DFT results

r²SCAN + T-matrix and Boltzmann transport run on rutile tin dioxide, P_O center, charge state +5, off-site P (interstitial–vacancy-like), free-carrier scattering neglected, defect concentration 1×10²⁰ cm⁻³, directionally averaged (remark: this method missed its lab check on dopants that give free carriers; the defect's scattering is probably a little low; its structure depends on the supercell's size) finished: lattice thermal conductivity suppression (1 − κ_L/κ_L,0) at 300 K = 61 %, defect-induced thermal resistivity at 300 K = 33 m K/kW
DFT-PBEsol run on InAs (indium arsenide), Sn_As center, charge state -1 finished: Sn-In bond length (4 nearest In atoms) = 2.71 Å
DFT-r2SCAN run on amorphous InGaO_x (In/Ga = 1/2), In atom (neighbours O at 2.14, 2.14, 2.18, 2.34, 2.59 and 2.60 Å; H at 1.90 Å; nearest metal In at 3.09 Å; 1.9 Å from the defect) at an O vacancy holding one H (charge +1; as H on metal; the missing O was bonded to 4 In; nearest metals In at 2.1 Å, In at 2.2 Å, In at 2.3 Å, Ga at 3.3 Å and In at 3.6 Å) (remark: such values missed their lab check, which had only other elements; a learned potential made the glass) finished: C_Q(¹¹⁵In) = 232 MHz, EFG asymmetry parameter η = 0.74
PBE0-D3(BJ)/SMD//B3LYP-D4 run on Si-O bond breaking by aqueous F⁻ etchant in the Si(OH)3-OGa(OH)2(H2O) cluster model of Ga silicate, explicit solvation by 3 further H2O, 1 mol dm⁻³ etchant, by an associative mechanism (remark: this method missed its lab check; the change with temperature is unreliable; a lower path may exist; the metal has fewer neighbors than in many solids, so may react far more easily than its film; the metal may hold too few waters; forms with a further bridge, which can be much lower, were left out) finished: log10 of the per-bond transition state theory rate in s⁻¹ at 80 °C in 1 M etchant = 1.7
DFT-r2SCAN run on dangling bond on a Si atom bound to one other Si and two O atoms in the vicinity of the SiO2 interface on (110) Si0.75Ge0.25 pseudomorphic to Si, 1.4 Å into the amorphous SiO2 from interface 1, total charge 0, reaction: Si• + HCl → Si-Cl + H (remark: one path at one site in one model; not checked against measurements) finished: energy change from the isolated neutral dangling bond and gaseous HCl to the initial state = 0.43 eV, TS energy referenced to the separated reactants, neutral dangling bond and gas-phase HCl = 1.00 eV, energy of the final state with respect to the neutral dangling bond plus free HCl = 0.38 eV, energy of the separated products relative to the separated reactants = 0.40 eV
r²SCAN+rVV10//rev-vdW-DF2 run on CH3C(C)CHC(CH)CH3* dissociation to CH3C(CH)CHC(C)CH2* + H* at the (10-15) surface of ruthenium (remark: the same calculation in rev-vdW-DF2 missed its lab check) finished: barrier height from the adsorbed reactant to the transition state = 0.08 eV
r²SCAN-D4/SMD//B3LYP-D4 with no outer waters and a literature proton hydration energy run on aqueous half-reaction [Co(HO2)(H2O2)(O2)(H2O)3] + e⁻ ⇌ [Co(HO2)3(H2O)3]⁻, ligand, in any protonation state: peroxide (remark: the same calculation in ωB97M-V/SMD missed its lab check; the method's mean absolute error on like measurements is 0.26 V; a ligand is largely a radical, so the oxidation state is only formal) finished: E⁰ vs. standard hydrogen electrode = 0.09 V
DFT (LDA) run on rutile-type TiO2, (101) film at 25% of the full misfit strain on MoO2, space group P21/c (remark: not checked against measurements) finished: ΔE_strain relative to the unstrained structure = 7.8 meV per formula unit, average in-plane normal stress (positive in tension) = 3.9 GPa, in-plane misfit strain from the basal lattice constant (tensile positive) = 1.44 %, in-plane strain imposed via lattice parameter c (positive = tensile) = -1.38 %
DFT-r2SCAN run on amorphous InGaZnO4 (cooled at 3 K/ps), In atom (bonded to 6 O; 2.60 Å from the defect) at interstitial H (charge +1; as a hydroxyl; nearest metals Ga at 2.5 Å, Ga at 2.6 Å, In at 2.6 Å, In at 2.7 Å and In at 2.7 Å) (remark: not checked against measurements; a learned potential made the glass; without the cell's charged background, about 0.2 eV higher per unit of positive charge; with the core hole its sign may differ) finished: initial-state ΔBE(In 1s) vs. the In mean in the defect-free film = -0.23 eV, ΔE_B(In 1s, initial state) with respect to the same site in the defect-free cell = 0.26 eV
RPBE on rescaled r²SCAN geometries (VASP) run on Ag (silver) [Fm-3m, cubic], Ag-site Al at the (111) ISF (remark: not checked against measurements) finished: segregation energy at the site closest to the fault plane (negative = bound) = -0.009 eV
DFT-r2SCAN run on 3C-silicon carbide [F-43m, cubic], Ti_Si center, lowest-energy configuration for each charge state (remark: not checked against measurements) finished: V_rel (q = 0) = 5.3 Å³, slope of the defect formation energy versus biaxial strain in the (001) plane (tensile positive) for charge state 0 = -102 meV/%, dE_f/dε (uniaxial stress ∥ [110], tensile ε > 0, q = 0) = -54 meV/%
RPBE run on C1 (CaF2-type) CoSi2 with Ru substituted on Si sites at the Σ11 (113)[1-10] symmetric tilt grain boundary, 1 solute atom per 0.94 nm² (remark: not checked against measurements; the fracture surfaces are metastable) finished: Rice-Wang change in work of separation per solute atom, solute at its most stable site on either fracture surface (negative if embrittling) = -0.40 eV